Zn5CdS2SeTe3 in Cm was studied in HSE06, where its energy of mixing ΔE_mix (reference states: Cd6S2SeTe3 and Zn6S2SeTe3, both in space group Cm) equals -5.689 meV/atom.